Computed values

Calculations on HgZnS₂ [No. 166] with GGA-PBE yield a density of 7.167 g/cc, a mean NN distance of 2.625 Å, a unit-cell edge length a of 3.764 Å, a c-axis length of 18.70 Å and a ⟨d⟩ from the Hg site to its 6 NNs of 2.784 Å.
With GGA-PBE, we obtain for TaPtGe [P4/nmm] a density of 14.27 g/cc, a mean NN distance of 2.638 Å, a unit-cell edge length a of 3.956 Å, a c-axis length of 6.675 Å and a ⟨d⟩ from the Pt site to its 9 NNs of 2.775 Å.
Calculations on Ga₄NPAs₂ [No. 39] with GGA-PBEsol yield a density of 5.291 g/cc, a mean NN distance of 2.149 Å, a unit-cell edge length a of 7.539 Å, a unit-cell parameter b of 7.537 Å and a c-axis length of 10.46 Å.
When unstrained ZnTe (cubic, F-43m) is measured, the density is 5.51 g/cm³ (298 K). Calculations on ZnTe (zinc telluride) (-3% (110) biaxial strain) with GGA-PBE yield a density of 5.643 g/cc, a mean NN distance of 2.629 Å, a shortest bond length from Te to its first coordination sphere of 2.629 Å, a longest Te–neighbour distance in the first coordination sphere of 2.660 Å and a relative change in the (110) interplanar spacing of 2.286 %.